PBE gives PdZn(11$\bar{2}$0) in R$\bar{3}$m, #166 (4.2 Å thick layer) an electronic DOS in a window of about ±0.2 eV centered on the Fermi energy of 0.402 states/eV per atom.
LDA predicts that ScTaO4 in Pc has a unit cell dimension a of 4.953 Å, a b of 5.031 Å, a unit cell dimension c of 5.080 Å and a conventional unit cell angle β of 99.29 °.